Simulation summary

When Pb2CdSnSe2S2 (P2/m) (2 + 2 superlattice) is calculated with MACE-MPA-0 (machine-learned potential), the Hill shear modulus is 18.84 GPa, the Young's modulus E in the Hill approximation is 50.06 GPa, the ν (Hill average) is 0.329, the isotropic aggregate V_P is 3.286 km/s, the transverse elastic wave velocity in the polycrystal is 1.659 km/s and the θ_D^el is 186.2 K.
When ZrHf2Se (Cmcm) is calculated with LDA (remark: doubtful: it includes the strain energy of another functional's geometry), the enthalpy of formation is -0.70 eV/atom.